Simulation summary

Calculations on an ultrathin sheet of Br6 Cd1 Mn2 (P-31m, No. 162) (2-layer slab) with r2SCAN+rVV10 yield an E_vac − E_VBM of 6.60 eV.